Simulation summary

r2SCAN+rVV10 predicts that the (001) surface of Tl2SrTe2 (P4/nmm) has an E_vac − E_VBM of 4.0 eV.